Simulation summary

Y3Ir2In4 (space group P-6)
functional: r2SCAN
partial DOS of Y 4d states at EF per eV and Y atom: 0.64
partial DOS of Ir 5d states at EF per eV and Ir atom: 0.41
partial DOS of In 5s states at EF per eV and In atom: 0.034
partial DOS of In 5p states at EF per eV and In atom: 0.46

Fe3AuO (space group Cmcm)
functional: r2SCAN
partial DOS of Fe 3d states at EF per eV and Fe atom: 0.40
partial DOS of Au 5d states at EF per eV and Au atom: 0.076
partial DOS of O 2p states at EF per eV and O atom: 0.090

HoMn2 (space group Fd-3m)
functional: r2SCAN
partial DOS of Ho 5d states at EF per eV and Ho atom: 0.60
partial DOS of Mn 3d states at EF per eV and Mn atom: 0.46

Ta2Cr4Si5 (space group Ibam)
functional: r2SCAN
partial DOS of Ta 5d states at EF per eV and Ta atom: 0.66
partial DOS of Cr 3d states at EF per eV and Cr atom: 0.93
partial DOS of Si 3p states at EF per eV and Si atom: 0.075

ScNiAl4 (space group Cmcm)
functional: r2SCAN
partial DOS of Sc 3d states at EF per eV and Sc atom: 0.65
partial DOS of Ni 3d states at EF per eV and Ni atom: 0.24
partial DOS of Al 3p states at EF per eV and Al atom: 0.19

Ca3In2Si4 (space group C2/m)
functional: r2SCAN
partial DOS of Ca 3d states at EF per eV and Ca atom: 0.14
partial DOS of In 5s states at EF per eV and In atom: 0.050
partial DOS of In 5p states at EF per eV and In atom: 0.062
partial DOS of Si 3p states at EF per eV and Si atom: 0.17

CoIrAl2 (space group P4/mmm)
functional: r2SCAN
partial DOS of Co 3d states at EF per eV and Co atom: 0.32
partial DOS of Ir 5d states at EF per eV and Ir atom: 0.14
partial DOS of Al 3p states at EF per eV and Al atom: 0.096

Mg6ZnSn (space group P4/mmm)
functional: r2SCAN
partial DOS of Zn 3d states at EF per eV and Zn atom: 0.006
partial DOS of Sn 5s states at EF per eV and Sn atom: 0.036
partial DOS of Sn 5p states at EF per eV and Sn atom: 0.41

TiPd8Zn2 (space group C2/m)
functional: r2SCAN
partial DOS of Ti 3d states at EF per eV and Ti atom: 1.39
partial DOS of Pd 4d states at EF per eV and Pd atom: 0.34
partial DOS of Zn 3d states at EF per eV and Zn atom: 0.011

SrMg2AuGe (space group I4mm)
functional: r2SCAN
partial DOS of Sr 4d states at EF per eV and Sr atom: 0.52
partial DOS of Au 5d states at EF per eV and Au atom: 0.049
partial DOS of Ge 4s states at EF per eV and Ge atom: 0.023
partial DOS of Ge 4p states at EF per eV and Ge atom: 0.42

Zr5TaSi4 (space group P4/m)
functional: r2SCAN
partial DOS of Zr 4d states at EF per eV and Zr atom: 0.79
partial DOS of Ta 5d states at EF per eV and Ta atom: 0.85
partial DOS of Si 3p states at EF per eV and Si atom: 0.095

Ca2GaN (space group Cmcm)
functional: r2SCAN
partial DOS of Ca 3d states at EF per eV and Ca atom: 0.15
partial DOS of Ga 4s states at EF per eV and Ga atom: 0.030
partial DOS of Ga 4p states at EF per eV and Ga atom: 0.66
partial DOS of N 2p states at EF per eV and N atom: 0.16

Ba3Pt2In9 (space group Immm)
functional: r2SCAN
partial DOS of Ba 5d states at EF per eV and Ba atom: 0.64
partial DOS of Pt 5d states at EF per eV and Pt atom: 0.27
partial DOS of In 5s states at EF per eV and In atom: 0.060
partial DOS of In 5p states at EF per eV and In atom: 0.38

Zr6O (space group P-31c)
functional: r2SCAN
partial DOS of Zr 4d states at EF per eV and Zr atom: 0.46
partial DOS of O 2p states at EF per eV and O atom: 0.008

NH4AuI3 (space group P-1)
functional: r2SCAN+rVV10
partial DOS of N 2p states at EF per eV and N atom: 0.001
partial DOS of H 1s states at EF per eV and H atom: 0.001
partial DOS of Au 5d states at EF per eV and Au atom: 0.15
partial DOS of I 5p states at EF per eV and I atom: 0.15

V2RhPd (space group P4/mmm)
functional: r2SCAN
partial DOS of V 3d states at EF per eV and V atom: 1.10
partial DOS of Rh 4d states at EF per eV and Rh atom: 0.42
partial DOS of Pd 4d states at EF per eV and Pd atom: 0.21

CaRh3Sn2 (space group P6mm)
functional: r2SCAN
partial DOS of Ca 3d states at EF per eV and Ca atom: 0.13
partial DOS of Rh 4d states at EF per eV and Rh atom: 0.52
partial DOS of Sn 5s states at EF per eV and Sn atom: 0.028
partial DOS of Sn 5p states at EF per eV and Sn atom: 0.36

tetragonal CrB (space group I41/amd)
functional: r2SCAN
partial DOS of Cr 3d states at EF per eV and Cr atom: 0.87
partial DOS of B 2p states at EF per eV and B atom: 0.066

Mg16TaAl12 (space group I-43m)
functional: r2SCAN
partial DOS of Ta 5d states at EF per eV and Ta atom: 1.91
partial DOS of Al 3p states at EF per eV and Al atom: 0.36

Ti4ZnAlC2 (space group P-6m2)
functional: r2SCAN
partial DOS of Ti 3d states at EF per eV and Ti atom: 0.78
partial DOS of Zn 3d states at EF per eV and Zn atom: 0.017
partial DOS of Al 3p states at EF per eV and Al atom: 0.16
partial DOS of C 2p states at EF per eV and C atom: 0.062

Cs3AgSn2Cl9 (space group P-3m1)
functional: r2SCAN+rVV10
partial DOS of Ag 4d states at EF per eV and Ag atom: 0.26
partial DOS of Sn 5s states at EF per eV and Sn atom: 0.61
partial DOS of Sn 5p states at EF per eV and Sn atom: 0.086
partial DOS of Cl 3p states at EF per eV and Cl atom: 0.20

La2HfRh4As3 (space group P-4m2)
functional: r2SCAN
partial DOS of La 5d states at EF per eV and La atom: 0.62
partial DOS of La 4f states at EF per eV and La atom: 0.087
partial DOS of Hf 5d states at EF per eV and Hf atom: 0.75
partial DOS of Rh 4d states at EF per eV and Rh atom: 0.56
partial DOS of As 4s states at EF per eV and As atom: 0.014
partial DOS of As 4p states at EF per eV and As atom: 0.28

Sc3RuPt2 (space group P-3m1)
functional: r2SCAN
partial DOS of Sc 3d states at EF per eV and Sc atom: 0.39
partial DOS of Ru 4d states at EF per eV and Ru atom: 0.76
partial DOS of Pt 5d states at EF per eV and Pt atom: 0.42

TiNi (space group P-3)
functional: r2SCAN
partial DOS of Ti 3d states at EF per eV and Ti atom: 0.82
partial DOS of Ni 3d states at EF per eV and Ni atom: 0.37

Sc2HfPt3Ge3 (space group Amm2)
functional: r2SCAN
partial DOS of Sc 3d states at EF per eV and Sc atom: 0.65
partial DOS of Hf 5d states at EF per eV and Hf atom: 1.13
partial DOS of Pt 5d states at EF per eV and Pt atom: 0.49
partial DOS of Ge 4s states at EF per eV and Ge atom: 0.039
partial DOS of Ge 4p states at EF per eV and Ge atom: 0.34

Sr2RhPd3Ge4 (space group P-4m2)
functional: r2SCAN
partial DOS of Sr 4d states at EF per eV and Sr atom: 0.42
partial DOS of Rh 4d states at EF per eV and Rh atom: 0.99
partial DOS of Pd 4d states at EF per eV and Pd atom: 0.33
partial DOS of Ge 4s states at EF per eV and Ge atom: 0.046
partial DOS of Ge 4p states at EF per eV and Ge atom: 0.52

Cs2Lu2Sb2S (space group I4/mmm)
functional: r2SCAN+rVV10
partial DOS of Lu 5d states at EF per eV and Lu atom: 0.075
partial DOS of Lu 4f states at EF per eV and Lu atom: 0.003
partial DOS of Sb 5s states at EF per eV and Sb atom: 0.005
partial DOS of Sb 5p states at EF per eV and Sb atom: 0.60
partial DOS of S 3p states at EF per eV and S atom: 0.049

V12Au3Al (space group Pmmm)
functional: r2SCAN
partial DOS of V 3d states at EF per eV and V atom: 1.14
partial DOS of Au 5d states at EF per eV and Au atom: 0.19
partial DOS of Al 3p states at EF per eV and Al atom: 0.19

BaPdGe3 (space group I4mm)
functional: r2SCAN
partial DOS of Ba 5d states at EF per eV and Ba atom: 0.22
partial DOS of Pd 4d states at EF per eV and Pd atom: 0.22
partial DOS of Ge 4s states at EF per eV and Ge atom: 0.047
partial DOS of Ge 4p states at EF per eV and Ge atom: 0.35

La2NiSb2 (space group P63/mmc)
functional: r2SCAN+rVV10
partial DOS of La 5d states at EF per eV and La atom: 0.22
partial DOS of La 4f states at EF per eV and La atom: 0.019
partial DOS of Ni 3d states at EF per eV and Ni atom: 0.14
partial DOS of Sb 5s states at EF per eV and Sb atom: 0.001
partial DOS of Sb 5p states at EF per eV and Sb atom: 0.058

VMoSb4 (space group Cm)
functional: r2SCAN
partial DOS of V 3d states at EF per eV and V atom: 0.50
partial DOS of Mo 4d states at EF per eV and Mo atom: 0.36
partial DOS of Sb 5s states at EF per eV and Sb atom: 0.011
partial DOS of Sb 5p states at EF per eV and Sb atom: 0.090

V2FeB2 (space group P4/mbm)
functional: r2SCAN
partial DOS of V 3d states at EF per eV and V atom: 0.67
partial DOS of Fe 3d states at EF per eV and Fe atom: 0.41
partial DOS of B 2p states at EF per eV and B atom: 0.079